Q: What does transition-state theory on HSE06-D3(BJ)//r²SCAN+rVV10 give for the reaction O-[C4H12NSi]* + MoCl5 → O-MoCl4* + [C4H12NSi]Cl at a full inhibitor layer of bis(dimethylamino)dimethylsilane (bound by SiMe2(NMe2)2 + H* → SiC4H12N* + C2H7N; 1.7 per nm²), less one molecule per cell, on a-HfO2 slab with 6.7 surface OH per nm² (A = 1.19 nm², P = 10 Pa) (remark: not checked against measurements; its electronic state is in doubt; one patch of a glass that a learned potential made; with estimated vibrations)?
A: The log10 of the forward rate constant from the adsorbed state (s⁻¹) at 400 °C is 6.7.

Q: What does transition-state theory on HSE06-D3(BJ)//r²SCAN+rVV10 give for the reaction [C4H12NSi]* + Mo(MeCp)(CO)2(NO) → [C4H12NSi]Mo(MeCp)(CO)(NO)* + CO (Mo(MeCp)(CO)2(NO) = dicarbonyl(methylcyclopentadienyl)(nitrosyl)molybdenum) at a full inhibitor layer of bis(dimethylamino)dimethylsilane (bound by SiMe2(NMe2)2 + H* → SiC4H12N* + C2H7N; 2.1 per nm²) on a-SiO2 slab with 4.1 surface OH per nm² (A = 1.45 nm², P = 10 Pa) (remark: not checked against measurements; an unconfirmed saddle; one patch of a glass that a learned potential made; the slab has a lower form; with estimated vibrations)?
A: The log10 of the forward rate constant from the adsorbed state (s⁻¹) at 250 °C is -6.4.

Q: What does transition-state theory on optB88-vdW//r²SCAN+rVV10 give for the reaction [C4H10O3Si]* + Ru(tmm)(CO)3 → [C4H10O3Si]Ru(tmm)(CO)2* + CO (Ru(tmm)(CO)3 = tricarbonyl(trimethylenemethane)ruthenium) at a full inhibitor layer of butyltrihydroxysilane (bound by Si(nBu)(OH)3 → SiC4H11O3* + ½ H2; 5.4 per nm²), less one molecule per cell, on bare (111) face of copper (A = 1.48 nm², P = 10 Pa) (remark: not checked against measurements; a lower path may exist; from a constrained structure, not a true saddle; the reference layer relaxed to a lower form; with estimated vibrations)?
A: The log10 of the forward rate constant from the adsorbed state (s⁻¹) at 250 °C is -23.5.

Task: estimate the transition-state theory on optB88-vdW//r²SCAN+rVV10 result for the reaction [C4H11O3Si]H* + Ru(EtCp)2 → [C4H11O3Si]Ru(EtCp)* + EtCpH (Ru(EtCp)2 = bis(ethylcyclopentadienyl)ruthenium) at a full inhibitor layer of butyltrihydroxysilane (bound by Si(nBu)(OH)3 → SiC4H11O3* + ½ H2; 5.1 per nm²) on bare Ru(0001) (1.57 nm² cell, gas at 10 Pa) (remark: not checked against measurements; from a constrained structure, not a true saddle; with estimated vibrations).
Answer: log10 of the forward rate constant from the adsorbed state (s⁻¹) at 250 °C -33.3